Within PET-OMAD-S (machine-learned potential), the (110) face of orthorhombic ScZrGa2 [Pmmm, No. 47] (9.6 Å film) is found to have a surface formation energy of 1.38 J m-2.

The (11-20) face of rhombohedral MgZrSb2 [R-3m, No. 166] (4.0 Å film) was studied in DFT-PBE, where its surface formation energy equals 0.60 J m-2.

Within DFT-PBEsol, the (11-20) face of rhombohedral ScInO3 [R3c, No. 161] (8.1 Å film) is found to have a surface formation energy of 1.41 J m-2.

Within DFT-PBEsol, the (100) face of monoclinic WGeSi [C2/m, No. 12] (8.0 Å film) is found to have a surface formation energy of 2.19 J m-2.

The (010) face of monoclinic In4GaAs2Sb3 [Cm, No. 8] (6.7 Å film) was studied in DFT-PBEsol, where its surface formation energy equals 0.48 J m-2.

Within RPBE, the (100) face of orthorhombic IrSbS [Pmn21, No. 31] (9.6 Å film) (remark: doubtful: it includes the strain energy of another functional's geometry) is found to have a surface formation energy of 1.34 J m-2.

Within DFT-PBEsol, the (0001) face of trigonal SnO2 [P3121, No. 152] (8.3 Å film) is found to have a surface formation energy of 0.54 J m-2.

The (001) face of fcc Ti (12.3 Å film) was studied in PW91 (remark: doubtful: it includes the strain energy of another functional's geometry), where its surface formation energy equals 1.60 J m-2. In the lab, Ti (P63/mmc) shows a mean surface energy of 1.7 J/m².

Within r2SCAN+SOC, the (110) face of bcc Mo (13.4 Å film) (remark: doubtful: it includes the strain energy of another functional's geometry) is found to have a surface formation energy of 3.08 J m-2. Experimentally, Mo (Im-3m) has a mean surface energy of 1.96 J/m² (at melting point).

Within EAM (force field), the (11-20) face of hexagonal TiAl [P-6m2, No. 187] (8.6 Å film) is found to have a surface formation energy of 1.26 J m-2.

The (001) face of trirutile MgTa2O6 (18.4 Å film) was studied in DFT-r2SCAN (remark: doubtful: it includes the strain energy of another functional's geometry), where its surface formation energy equals 2.36 J m-2.

The (110) face of L10 MnGa (9.4 Å film) was studied in PW91 (remark: doubtful: it includes the strain energy of another functional's geometry), where its surface formation energy equals 1.27 J m-2.

Within DFT (LDA), the (11-20) face of trigonal Sr2CaF6 [P-3m1, No. 164] (7.9 Å film) is found to have a surface formation energy of 0.69 J m-2.

Within DFT (LDA), the (110) face of tetragonal Sc3InN4 [P4/mmm, No. 123] (4.6 Å film) (remark: doubtful: it includes the strain energy of another functional's geometry) is found to have a surface formation energy of 1.43 J m-2.

The (110) face of CsCl-type TiZn (4.4 Å film) was studied in DFT-PBE, where its surface formation energy equals 1.68 J m-2.

The (101) face of tetragonal AgAu [P4/mmm, No. 123] (7.0 Å film) was studied in DFT-PBE (remark: doubtful: it includes the strain energy of another functional's geometry), where its surface formation energy equals 0.72 J m-2.

The (010) face of monoclinic CsRb [P21/m, No. 11] (16.8 Å film) was studied in PET-MAD-S 1.6 (machine-learned potential), where its surface formation energy equals 0.06 J m-2.

The (010) face of orthorhombic TaNbAsP [Imm2, No. 44] (6.8 Å film) was studied in vdW-DF-cx (remark: doubtful: it includes the strain energy of another functional's geometry), where its surface formation energy equals 2.80 J m-2.

The (001) face of B20 CoSi (4.4 Å film) was studied in optB86b-vdW (remark: doubtful: it includes the strain energy of another functional's geometry), where its surface formation energy equals 2.21 J m-2.

The (11-20) face of trigonal In2AsSb [P3m1, No. 156] (8.9 Å film) was studied in DFT-PBEsol, where its surface formation energy equals 0.39 J m-2.

Within MEAM (force field), the (111) face of L12 PdNi3 [Pm-3m, No. 221] (4.2 Å film) is found to have a surface formation energy of 1.51 J m-2.

Within DFT-PBE, the (010) surface of Lu2InAl2As [Amm2] (6.3 Å film) is found to have a surface formation energy of 0.86 J m-2.

Within PET-OMat-S (machine-learned potential), the (11-20) face of trigonal In2PSb [P3m1, No. 156] (4.4 Å film) is found to have a surface formation energy of 0.29 J m-2.

Within MEAM (force field), the (010) face of orthorhombic Fe2Co [Fmmm, No. 69] (6.0 Å film) is found to have a surface formation energy of 2.28 J m-2.